First-principles data

Crystal & Symmetry & System & Functional & Computed gap between filled and empty levels [eV] \\
\hline
Ag3AsS4 & Pmn2_1 & Zn_Ag (site 2 of 2), substitution level 1/12 & HSE06 & 0.000 \\